DFT results

Q: What does r2SCAN give for a native O interstitial (Oᵢ) in monoclinic gallia (in its lowest form at each charge) (remark: not checked against measurements)?
A: The defect relaxation volume in charge state +1 at EF = E_VBM is 9.0 Å³ and the ΔV_rel (q = +1, EF = EC) is 16.2 Å³.

Task: estimate the LDA on rescaled PBEsol geometries result for the step along [011] on the (100) surface of TiN [Fm-3m] (unreconstructed, one layer high) (remark: not checked against measurements; not resolved from the numerical error).
Answer: step interaction parameter A (E_int/L = A/w² for step length L and terrace width w) 939 meV Å

Q: What does CCSD(T)//ωB97X-D3(BJ) give for the gas-phase dissociative ionization e⁻ + SnCl(OH) → SnCl + OH⁺ + 2 e⁻ (remark: not checked against measurements)?
A: The thermochemical reaction threshold ΔE(0 K) is 16.97 eV.

Task: estimate the transition-state theory on r²SCAN+rVV10 result for the reaction O-H* + HfCl4 → O-HfCl3* + HCl at a full inhibitor layer of pivalic acid (bound by tBuCOOH + OH* → C5H9O2* + H2O; 2.8 per nm²) on a-SiO₂ slab with 4.1 surface OH per nm² (1.45 nm² cell, gas at 10 Pa) (remark: not checked against measurements; one patch of a glass that a learned potential made; the slab has a lower form; with estimated vibrations).
Answer: log10 of net reaction events per site per second at 150 °C, disregarding competing reactions 4.1, log10 of net reaction events per site per second at 250 °C, disregarding competing reactions 3.7 and log10 of net reaction events per site per second at 350 °C, disregarding competing reactions 3.1